Simulation summary

compound & space group & case & method & remark & formation energy from the elements [eV atom⁻¹] \\
\hline
Pb4S2SeTe & R-3m & ordering with R-3m symmetry, 20% of pairs unlike & SevenNet-0 (machine-learned potential) & - & -0.52 \\
SnB2ZrO6 & R-3 & - & GGA-PBEsol & - & -2.50 \\
Sr-Ca-Zn compound Sr3Ca3Zn2 & P2/m & - & PET-OMat-S (machine-learned potential) & - & -0.10 \\
U-Ti compound UTi2 & Fd-3m & - & GGA-PBEsol & - & 0.34 \\
TaSiNi12Ga2 & I4/mmm & - & r²SCAN & - & -0.34 \\
gold aluminum telluride AuAlTe2 & I-42d & - & optPBE-vdW & - & -0.29 \\
Rb2InAsBr6 & R-3 & - & HSE & - & -1.15 \\
palladium platinum iron telluride PdPtFeTe6 & P312 & - & r²SCAN & doubtful: it includes the strain energy of another functional's geometry & -0.24 \\